LiAgTa2O6 (R32)
functional: GGA-PBEsol
ρ: 8.350 g/cm3
mean distance to the closest neighbouring atom: 2.026 Å
cell parameter a: 5.349 Å
lattice constant c: 13.79 Å
average distance from Ag to its 3 nearest neighbors: 2.276 Å
average distance from Li to its 3 nearest neighbors: 2.084 Å

Sr2PbO4-type SnCd2O4, (010) facet, film thickness 5.0 Å
functional: GGA-PBEsol
EA: 4.77 eV

L11 PdPt, neutral palladium-on-platinum antisite defect (Pd_Pt), supercell of 32 atoms
functional: GGA-PBEsol
remark: doubtful
density of states within about 0.4 eV of the Fermi energy: 1.556 states/eV per atom

NbSiC2 (R3m, no. 160)
functional: GGA-PBE
density of states within about 0.4 eV of the Fermi energy: 0.409 states/eV per atom

Bi2Sb4Se6Te3 (C2/m, no. 12), 2D sheet, 2L
functional: PET-OMat-S+D3(BJ) (machine-learned potential)
cleavage energy: 0.38 J/m²

SnGeS2 (Pmc21), sheet, 2 layers
functional: PBE0@PBE
remark: doubtful
EA: 3.45 eV

Sc4Se2TeS3, sheet
functional: GGA-PBEsol
remark: doubtful
EA: 5.26 eV

Al2Ga2ZnPt (R3m, no. 160)
functional: PW91
density of states within about 0.4 eV of the Fermi energy: 0.321 states/eV per atom